Within r²SCAN+rVV10, Nd(HSeO3)(SeO3)·2H2O (space group P212121, orthorhombic) is found to have a formation energy of -1.48 eV/atom. Within r²SCAN+rVV10, C30H30N6O4 (space group P-1, triclinic) is found to have a formation energy of -0.07 eV/atom. KAg2PuCl6 (space group R-3, rhombohedral) was studied in r²SCAN+U, where its formation energy equals -1.66 eV/atom. Within r²SCAN+rVV10, Tl2Sc2ZrSe6 (space group C2/m, monoclinic) is found to have a formation energy of -1.49 eV/atom. V4FeRu5 (space group P4/mmm, tetragonal) was studied in r²SCAN, where its formation energy equals -0.28 eV/atom. VMo4Al (space group C2/m, monoclinic) was studied in r²SCAN, where its formation energy equals -0.12 eV/atom. Within r²SCAN+rVV10, La6Al2ON (space group Fm-3m, cubic) is found to have a formation energy of -1.21 eV/atom. Y4Rh2Zn5 (space group P2/m) was studied in r²SCAN, where its formation energy equals -0.49 eV/atom. Sc4NiRu2Sn (space group R-3m, rhombohedral) was studied in r²SCAN, where its formation energy equals -0.57 eV/atom. YFeGa3 (space group Pm-3m, cubic) was studied in r²SCAN, where its formation energy equals -0.41 eV/atom. C7H6BrCl (space group Pna21) was studied in r²SCAN+rVV10, where its formation energy equals -0.06 eV/atom. Within r²SCAN, thallium(I) metavanadate (space group Pbcm, orthorhombic) is found to have a formation energy of -2.10 eV/atom. Within r²SCAN, CaCuScTe2Se (space group Cmcm, orthorhombic) is found to have a formation energy of -1.35 eV/atom. Within r²SCAN+rVV10, C8H14MgN4O8 (space group P21/c) is found to have a formation energy of -0.76 eV/atom. KLi4Cu3Cl12 (space group Im-3, cubic) was studied in r²SCAN, where its formation energy equals -1.36 eV/atom. Within r²SCAN, MnRh4Ge2 (space group R-3m, rhombohedral) is found to have a formation energy of -0.53 eV/atom.